Calculated properties

1. Cd3SeTe2 [P3m1], -3.6% uniaxial strain along [0001]: PBEsol strain energy 6.715 meV atom⁻¹, uniaxial stress σ (positive in tension) -1.773 GPa
2. orthorhombic CoRu₇ [Pmmm, no. 47], +0.8% isotropic strain within the (001) plane: SevenNet-l3i5 (machine-learned potential) strain energy 2.370 meV atom⁻¹, average in-plane normal stress (+ tensile, − compressive) 3.483 GPa
3. HfSTe, atomically thin sheet, +2.4% equibiaxial in-plane strain: MACE-MPA-0 (machine-learned potential) strain energy 9.081 meV atom⁻¹, average in-plane stress (tensile positive) 1.382 N/m
4. rhombohedral ordered HgS₀.₆Se₀.₄ [R3m, no. 160], +2% isotropic strain within the (0001) plane: PW91 strain energy 5.724 meV atom⁻¹, average in-plane normal stress (+ tensile, − compressive) 1.594 GPa
5. 4H-SZn [P6₃mc, no. 186], -4.5% isotropic strain within the (0001) plane: PET-MAD-S 1.6+D3(BJ) (machine-learned potential) strain energy 40.95 meV atom⁻¹, average in-plane normal stress (+ tensile, − compressive) -8.021 GPa
6. tetragonal AgCuSe [P4/nmm, no. 129], +1.5% uniaxial strain parallel to [110]: PBEsol strain energy 0.275 meV atom⁻¹, uniaxial stress σ (positive in tension) 0.350 GPa
7. AlIn5As6 [Cm], +1% uniaxial strain along [010]: PET-OMAD-S (machine-learned potential) strain energy 0.557 meV atom⁻¹, uniaxial stress σ (positive in tension) 0.672 GPa
8. Mo2STe3 [P-3m1], -2.25% biaxial strain in the (0001) plane, other dimensions held: rev-vdW-DF2 strain energy 13.97 meV atom⁻¹, average in-plane normal stress (+ tensile, − compressive) -4.313 GPa
9. monoclinic O₈Ti₃W [C2/m, no. 12], +1.5% isotropic strain within the (010) plane: LDA (remark: doubtful) strain energy 5.958 meV atom⁻¹, average in-plane normal stress (+ tensile, − compressive) 6.105 GPa
10. orthorhombic HfReS₂Te₂ [Imm2, no. 44], -2% isotropic strain within the (001) plane: PET-MAD-S 1.6 (machine-learned potential) strain energy 5.623 meV atom⁻¹, average in-plane normal stress (+ tensile, − compressive) -1.929 GPa
11. wurtzite CdSe [P63mc], +1.5% shear strain between [11-20] and [1-100]: PBEsol strain energy 0.264 meV atom⁻¹, τ 0.198 GPa
12. monoclinic GeSi₃TaTi [C2, no. 5], -1.2% isotropic strain within the (100) plane: PET-OMAD-S (machine-learned potential) strain energy 4.749 meV atom⁻¹, average in-plane normal stress (+ tensile, − compressive) -4.411 GPa
13. WRe2S3Se3, sheet, -1% biaxial strain in its plane: PET-OMAD-S (machine-learned potential) strain energy 3.016 meV atom⁻¹, average in-plane stress (tensile positive) -1.663 N/m
14. hexagonal GaMnPt [P6₃/mmc, no. 194], -1% uniaxial strain parallel to [11̄00]: PET-OMat-S (machine-learned potential) strain energy 0.658 meV atom⁻¹, uniaxial stress σ (positive in tension) -1.384 GPa
15. monoclinic AsGa₃O₁₂P₂ [C2, no. 5], +1.6% (100) biaxial strain, out-of-plane dimension fixed: PBEsol strain energy 1.928 meV atom⁻¹, average in-plane normal stress (+ tensile, − compressive) 1.425 GPa
16. tetragonal Ba₂O₆SnZr [P4/mmm, no. 123], +3% (100) biaxial strain, out-of-plane dimension fixed: WC strain energy 29.08 meV atom⁻¹, average in-plane normal stress (+ tensile, − compressive) 9.912 GPa
17. Fe3Co2Pd2 [R3m], -3.6% uniaxial strain along [0001], other dimensions held: SevenNet-0 (machine-learned potential) strain energy 17.74 meV atom⁻¹, uniaxial stress σ (positive in tension) -11.83 GPa
18. α-O₃W [P4/nmm, no. 129], -0.8% isotropic strain within the (001) plane: r2SCAN strain energy 2.748 meV atom⁻¹, average in-plane normal stress (+ tensile, − compressive) -3.682 GPa
19. WMoO6 [P4/n], -2.25% uniaxial strain along [100]: PBE strain energy 3.216 meV atom⁻¹, uniaxial stress σ (positive in tension) -2.955 GPa
20. rhombohedral Fe₂O₃ [R3̄c, no. 167], -3% isotropic strain within the (0001) plane: PBEsol (remark: doubtful) strain energy 16.34 meV atom⁻¹
21. trigonal ordered Cd₀.₅Hg₀.₅Se [P3m1, no. 156], -1.2% uniaxial strain parallel to [11̄00]: PBE strain energy 0.513 meV atom⁻¹, uniaxial stress σ (positive in tension) -0.441 GPa
22. In3AlN3Sb [Pmm2], +3.6% shear strain between [100] and [001]: PET-OMat-S (machine-learned potential) strain energy 3.680 meV atom⁻¹, τ 1.701 GPa
23. orthorhombic GeO₈SiSn₂ [Cmm2, no. 35], uniaxially strained by -4.5% along [001], zero transverse strain: PBE+D3(BJ) strain energy 33.94 meV atom⁻¹, uniaxial stress σ (positive in tension) -24.12 GPa
24. zinc-blende HgSe [F-43m], -1.2% biaxial strain in the (111) plane: r2SCAN strain energy 2.108 meV atom⁻¹, average in-plane normal stress (+ tensile, − compressive) -0.962 GPa